Calculated properties

At the PBE level, a film, in (0001) orientation, of titanium (thickness ~14 Å, Co replacing the outermost Ti atoms) shows a net magnetization of 0.38 μB/atom.

At the PBE level, CSi4(110) surface (C2/m) (4.8 Å thick) (remark: doubtful) shows a density of states N(E) averaged over approximately EF ± 0.2 eV of 0.185 states/eV per atom.